Simulation summary

Task: estimate the transition-state theory on rev-vdW-DF2//r²SCAN+rVV10 result for the reaction N-H* + Mo(NMe2)4 → N-Mo(NMe2)3* + HNMe2 (Mo(NMe2)4 = tetrakis(dimethylamido)molybdenum) on a-Si3N4 slab terminated by NH2 (4.3 nm⁻²) and NH (4.3 nm⁻²) (10 Pa gas pressure, 1.16 nm² cell) (remark: this method missed its lab check on sticking probabilities; a structure isn't fully relaxed; its edge-sharing tetrahedra may be unusually reactive; one patch of a glass that a learned potential made; the adsorbed and transition states count from slightly different forms of the surface; the slab has a lower form).
Answer: log10(net TOF / s⁻¹) at 150 °C, without competing reactions -3.1, log10(net TOF / s⁻¹) at 250 °C, without competing reactions -3.0, log10(net TOF / s⁻¹) at 350 °C, without competing reactions -3.0 and log10(net TOF / s⁻¹) at 450 °C, without competing reactions -2.9

Task: estimate the transition-state theory on HSE06-D3(BJ)//r²SCAN+rVV10 result for the reaction AcOH → OAc* + H* (by O-H scission; AcOH = acetic acid) on amorphous Al2O3 with 7.2 OH per 100 Å² of surface (10 Pa gas pressure, 1.11 nm² cell) (remark: r2SCAN+rVV10 missed its lab check on sticking probabilities; includes a surface proton's move; one patch of a glass that a learned potential made; the product can fall back, so it assumes a further step that takes 1 s; the slab has a lower form).
Answer: log10(net TOF / s⁻¹) at 150 °C, without competing reactions 0.1, log10(net TOF / s⁻¹) at 250 °C, without competing reactions -0.6, log10(net TOF / s⁻¹) at 350 °C, without competing reactions -2.5 and log10(net TOF / s⁻¹) at 450 °C, without competing reactions -4.0